Calculated properties

[MACE-MPA-0 (machine-learned potential)] hafnium cobalt iridium silicide Hf2CoIr3Si4 (C222, #21): formation energy = -0.83 eV per atom